Calculated properties

[HSE06 (partly with r2SCAN force constants) + T-matrix and Boltzmann transport] bixbyite indium sesquioxide in Ia-3, cubic, substitutional fluorine on the oxygen site (FO), charge state +1, free-carrier scattering neglected, defect concentration 1 × 10²⁰ cm⁻³ (remark: the same calculation in r2SCAN missed its lab check on dopants that give free carriers; the defect's scattering is probably a little low; the change in the bonds probably reaches beyond the atoms calculated): lattice thermal conductivity (T = 300 K, boundary mean free path Λb = 20 nm) = 3.69 W m⁻¹ K⁻¹, lattice thermal conductivity (T = 300 K, boundary mean free path Λb = 100 nm) = 6.07 W m⁻¹ K⁻¹, lattice thermal conductivity (T = 300 K, boundary mean free path Λb = 1000 nm) = 10.1 W m⁻¹ K⁻¹
[LAK ΔSCF on r2SCAN geometries] indium gallium oxide (amorphous, 1 In per 5 Ga), metal with a share of the trapped electrons at an O vacancy holding one H (charge -1; with two electrons trapped on metals) (remark: not checked against measurements; a learned potential made the glass; some sites include a lasting rearrangement of the glass; most sites are probably less stable than at charge +1): 1-standard-deviation spread of the Ga 2p XPS chemical shift over the 7 sites at which that atom is gallium = 0.18 eV
[PBEsol on r2SCAN geometries] TiN(001)/a-SiO2/TiN(001) MIM structure with 1.7 added oxygen atoms per nm², model's 39 N atoms bonded to six Ti in the electrode in a stack (remark: atoms' shifts narrowly missed their lab check; one small model of the interface): mean initial-state N 1s binding energy shift relative to the electrode-interior average = 0.03 eV, lowest initial-state N 1s chemical shift referenced to the mean peak position inside the electrode = -0.12 eV, maximum initial-state contribution to the N 1s binding-energy shift, measured from the mean line inside the electrode = 0.18 eV
[r2SCAN] aluminium in Fm-3m, cubic, pair of Ru atoms, each substituting for Al,, 108-site supercell, pair separation 4.03 Å, lattice-site separation 3.99 Å, 4 common host neighbors: V_rel(pair) − ΣV_rel(isolated defects) = 1.9 Å^3, maximum host-atom displacement = 0.09 Å, net Bader charge of ruthenium = -3.38 e, shortest ruthenium-aluminum distance = 2.73 Å, displacement of Ru from the ideal lattice site = 0.02 Å
[r2SCAN-D4//ωB97X-D3(BJ)] gas-phase dissociative ionization e⁻ + Ta(NEt2)3 → Ta(NEt2)2⁺ (rearranged) + NEt2 + 2 e⁻ (remark: not checked against measurements; a ground state's spin is unsure): 0 K thermochemical limit for the reaction = 8.81 eV
[rev-vdW-DF2] CH adsorbed on Mo(110) already carrying 6.2 O adatoms per square nanometre, surface cell area 1.12 nm²: net QTAIM charge on the adsorbate = -0.92 e, work function change upon adsorption, ΔΦ = 0.02 eV, top harmonic vibrational frequency of the adsorbed species = 2957 1/cm
[PBEsol ΔSCF on r2SCAN+rVV10 geometries] fully oxygen-covered TiN(111), with the O adatoms extending the N sublattice and a third of them carrying H, O atom (in C5H14AlO; bonded to H, C and Al; donating an H bond to O) of reacted AlMe2(OiPr) (turned into C5H14AlO (with H from the slab, on O)), coverage 1.08 × 10¹⁴ cm⁻² (remark: not checked against measurements; an idealized termination; other products may be lower; the hole is probably overscreened in this small cell): core-level O 1s binding-energy shift (relative to O bonded to C and Al in gaseous AlMe2(OiPr), after adding the adsorbate-free surface's work function) = 0.28 eV
[LAK on r2SCAN geometries] amorphous mixed oxide of indium, gallium and zinc in the atomic proportions 5:1:3, O atom (bonded to 2 In, 1 Ga and 1 Zn; 3.88 Å from the defect) at interstitial H (charge +1; as a hydroxyl; nearest metals In at 2.6 Å, Zn at 2.6 Å, In at 2.6 Å, In at 2.6 Å and In at 2.7 Å) (remark: such values missed their lab check; a learned potential made the glass): ¹⁷O NMR quadrupolar coupling parameter C_Q = 1.71 MHz
[transition-state theory on rev-vdW-DF2//r2SCAN+rVV10 (no better than guessing on published processes)] Cu(111) (bare) versus SiOCH, represented by methylated amorphous SiO2 with 2.8 Si–CH3 and 1.4 OH per nm², initial uptake of TaCl5 after the inhibitor (dimethylamino)trimethylsilane (100 Pa; a full layer wherever it stays), precursor pressure of 10 Pa (remark: this method missed its lab check on sticking probabilities; first steps on ideal surfaces, not a film's selectivity; one patch of a glass that a learned potential made; the limits are for a further step that takes 1 s or no time; the slab may have a lower form; this approach missed its lab check on selectivity): lower bound on log10 of the ratio of uptake rates, Cu(111) to SiOCH, at 250 °C = 12.2, lower bound on log10 of the ratio of uptake rates, Cu(111) to SiOCH, at 400 °C = 6.8, lower bound on log10 of the ratio of uptake rates, Cu(111) to SiOCH, at 550 °C = 3.4, upper bound of log_10(r_Cu(111)/r_SiOCH), r = uptake rate, at 250 °C = 17.2, upper bound of log_10(r_Cu(111)/r_SiOCH), r = uptake rate, at 400 °C = 14.4, upper bound of log_10(r_Cu(111)/r_SiOCH), r = uptake rate, at 550 °C = 12.3
[ωB97M-V//ωB97X-D3(BJ)] elimination of neutral NH3 from gaseous Fe(CO)4(NH3)⁻ (a loosely bound anionic complex) to form Fe(CO)4⁻ (remark: not checked against measurements; the double hybrid and the other functionals disagree): D(0 K) = 0.20 eV
[r2SCAN] copper in Fm-3m, cubic, interstitial H paired with Mg substituting for Cu, 2.02 Å pair in a 108-site cell, 4 host atoms common to both first shells, H–Cu coordination number 5 (remark: not checked against measurements): E_bind (> 0 attractive, < 0 repulsive) = 0.001 eV
[r2SCAN] indium gallium oxide (amorphous, 2 In per 1 Ga), In atom (bonded to 5 O; 2.66 Å from the defect) at an O vacancy holding one H (charge +1; as H on metal; the missing O was bonded to 1 In and 2 Ga; nearest metals Ga at 2.1 Å, Ga at 2.5 Å, In at 3.1 Å, Ga at 3.2 Å and Ga at 3.6 Å) (remark: such values missed their lab check, which had only other elements; a learned potential made the glass): QCC C_Q for In-115 = 192 MHz, quadrupolar asymmetry = 0.73
[RPBE + harmonic transition-state theory on rescaled r2SCAN geometries and vibrations] AlIr in Pm-3m, cubic, chlorine interstitial migration, at 1 bar Cl2, assuming a dilute solution and no compound formation (remark: not checked against measurements; the real crystal is probably full of vacancies, unlike this ideal one; the small cell strains the interstitial, raising its energy; the small cell strains the saddle, raising its energy): log10 permeability in atoms/(m·s) at 100 °C = -97.7, log10 permeability in atoms/(m·s) at 400 °C = -46.3, log10 permeability in atoms/(m·s) at 800 °C = -22.4
[transition-state theory on optB88-vdW//r2SCAN+rVV10] amorphous Si3N4 with 4.3 NH2 and 4.3 NH per nm², reaction [C5H7O2]* + Hf(NMe2)4 → NMe2* + [C5H7O2]Hf(NMe2)3 (Hf(NMe2)4 = tetrakis(dimethylamido)hafnium) at a full inhibitor layer of acetylacetone (enol) (bound by Hacac + NH2* → C5H7O2* + NH3; 3.4 per nm²), less one molecule per cell,, 1.16 nm² cell, gas at 10 Pa (remark: not checked against measurements; from a constrained structure, not a true saddle; its edge-sharing tetrahedra may be unusually reactive; one patch of a glass that a learned potential made; the slab has a lower form; with estimated vibrations): base-10 logarithm of the unimolecular rate constant from the adsorbed state in s⁻¹ at 250 °C = -25.8
[r2SCAN+rVV10] hydroxylated monoclinic ZrO2 (-111) facet with 4.5 μ-OH groups per nm², surface O atom (bonded to 2 H and Zr; donating an H bond to O; 0.9 Å above the adsorbate-free surface's top heavy atom) beside reacted BuPO3H2 (split into C4H10O3P (on Zr) and H (on O)), coverage 0.75 × 10¹⁴ cm⁻² (remark: other products may be lower): d_min(O–H) = 0.97 Å, max. O-H bond distance = 1.01 Å, bonded O–Zr distance = 2.26 Å, H···O distance as donor D in D–H···O = 1.63 Å
[r2SCAN + T-matrix and Boltzmann transport] rutile stannic oxide, substitutional hafnium on the tin site (HfSn), charge q = 0, n_def = 1×10²⁰ cm⁻³ (remark: this method missed its lab check): average inverse relaxation time for phonon-defect scattering at 1.5 THz (force-constant change ΔK only) = 0.11 ns⁻¹, average inverse relaxation time for phonon-defect scattering at 2 THz (force-constant change ΔK only) = 0.53 ns⁻¹, average inverse relaxation time for phonon-defect scattering at 3 THz (force-constant change ΔK only) = 34 ns⁻¹, average inverse relaxation time for phonon-defect scattering at 4 THz (force-constant change ΔK only) = 18 ns⁻¹, average inverse relaxation time for phonon-defect scattering at 6 THz (force-constant change ΔK only) = 7.3 ns⁻¹, average inverse relaxation time for phonon-defect scattering at 8 THz (force-constant change ΔK only) = 22 ns⁻¹
[harmonic transition-state theory on optB88-vdW//rev-vdW-DF2] reaction Ni(dmap)2* → Ni(CH3N(CH3)CHCH(CH3)O)(dmap)* + H* on Ni/Si-terminated NiSi(111), dmap: 1-dimethylamino-2-propoxide (remark: the same calculation in rev-vdW-DF2 missed its lab check on barriers; the surface itself rearranges; DFT didn't follow the whole path): log10 of the forward rate constant in s⁻¹ at 200 °C = -6.5, log10 of the forward rate constant in s⁻¹ at 300 °C = -3.1, log10 of the forward rate constant in s⁻¹ at 400 °C = -0.7, log10 of the reverse rate coefficient in s⁻¹ per surface site at 300 °C, for unit coverages of the reacting species = -19.9, log₁₀ of the surface reaction probability per collision from the gas phase at 300 °C = 0.0
[r2SCAN] Rh in Fm-3m, in shear on (111) along [1-10], other stresses relaxed: shortest Rh–Rh bond length at peak stress among bonds present in the unstrained crystal = 2.6 Å, maximum Rh-Rh distance at maximum stress among pairs that are neighbors at zero strain = 2.89 Å
[HSE06 on r2SCAN geometries] a-InGaZnO4 (low density, 5.53 g/cc), O atom (bonded to 3 In and 1 Zn; 3.17 Å from the defect) at an O vacancy holding one H (charge +1; as H on metal; the missing O was bonded to 3 In and 1 Ga; nearest metals Ga at 1.9 Å, In at 2.2 Å, In at 2.4 Å, In at 2.6 Å and Zn at 3.3 Å) (remark: such values missed their lab check; a learned potential made the glass; includes a lasting rearrangement of the glass): ¹⁷O NMR quadrupolar coupling parameter C_Q = -1.64 MHz
[transition-state theory on ωB97M-V//r2SCAN+rVV10 with a CCSD(T) cluster correction] H-passivated Si(001)-(2×1) with rebonded SB step edges, reaction SiHCl3(g) + H* → SiHCl2* + HCl(g) (exchange with a surface group; the two bonds swap partners) at a surface Si atom that is rebonded to a step, 4.73 nm² surface cell (remark: not checked against measurements): log10 k (s⁻¹) for barrier crossing from the adsorbed state, 800 °C = 3.1, log10 k (s⁻¹) for barrier crossing from the adsorbed state, 1000 °C = 4.7
[transition-state theory on optB88-vdW//r2SCAN+rVV10] bare Ru(0001), reaction Ru(tmm)(CO)3 → Ru(tmm)(CO)2* + CO* (Ru(tmm)(CO)3 = tricarbonyl(trimethylenemethane)ruthenium) at a full inhibitor layer of hexanethiol (bound by HexSH → C6H13S* + ½ H2; 5.7 per nm²), 1.57 nm² cell, gas at 10 Pa (remark: not checked against measurements; a higher saddle may lie on the way; a spectator ligand has slipped on or left its metal; the inhibitors move aside, over an unknown barrier; the product can fall back, so it assumes a further step that takes 1 s; with estimated vibrations): log10 of the net turnover frequency in s⁻¹ at 150 °C, neglecting competing reactions = -33.2, log10 of the net turnover frequency in s⁻¹ at 250 °C, neglecting competing reactions = -29.6, log10 of the net turnover frequency in s⁻¹ at 350 °C, neglecting competing reactions = -27.1
[RPBE//rev-vdW-DF2] the reaction CH3F* → CH3* + F* on Si-terminated tetragonal MoSi2(112) (remark: not checked against measurements): reaction energy with each species adsorbed separately = -2.93 eV
[transition-state theory with Eckart tunneling on ωB97M-V//ωB97X-D3(BJ)] TaF5 + Si2Cl6 → Ta(SiCl3)F4 + SiCl3F (silylation, gas phase) (remark: not checked against measurements): log10 of the high-pressure-limit rate constant (cm³ molecule⁻¹ s⁻¹) at 100 °C = -32.6, log10 of the high-pressure-limit rate constant (cm³ molecule⁻¹ s⁻¹) at 200 °C = -29.0, log10 of the high-pressure-limit rate constant (cm³ molecule⁻¹ s⁻¹) at 300 °C = -26.6, log10 of the high-pressure-limit rate constant (cm³ molecule⁻¹ s⁻¹) at 400 °C = -24.8
[optB88-vdW//rev-vdW-DF2] HBr/TiSi(210) adsorption system (Si-terminated surface, crystal axes chosen so that b < c < a) (remark: the same calculation in rev-vdW-DF2 missed its lab check): adsorption energy E_ads (negative = bound) = -0.56 eV